Simulation summary

PET-OMAD-S (machine-learned potential) run on IrAuGe2 in Pmn21 (remark: without LO-TO splitting) finished: highest zone-center phonon = 252 cm⁻¹
DFT (LDA) run on ordered Mg0.5Cd0.5Te in #123, -1.5% uniaxial strain along [001] (remark: without LO-TO splitting) finished: highest zone-center phonon = 189 cm⁻¹